With HSE06, we obtain for Ca on Ga's site next to F on O's site in β-Ga2O3 (space group C2/m) (charge +1, spin 1/2, on the O site with 3 Ga at a mean 1.91 Å and the Ga site with 6 O at a mean 2.00 Å, about C1 symmetry, nucleus: O with 3 Ga at 1.84 to 1.97 Å, 2.79 Å from the atom with the most spin) a site-projected net spin of p character (PAW sphere) of 0.058 electrons. Calculations on Hf on Al's site next to Zr on Al's site in alpha-Al2O3 (space group R-3c) (charge -1, spin 1/2, about C1 symmetry, nucleus: O with 3 Al at 1.83 to 2.12 Å and 1 Hf at 2.12 Å, 3.29 Å from the atom with the most spin) with HSE06 yield a site-projected net spin of p character (PAW sphere) of 0.013 electrons.